DFT results

compound, functional, remark, minimum energy thermochemically required for the reaction at 0 K [eV]
dissociative ionization of gas-phase MoCl₃I by electron impact to give MoCl₃⁺ + I + 2e⁻, r2SCAN-D4//ωB97X-D3(BJ), not checked against measurements, 11.15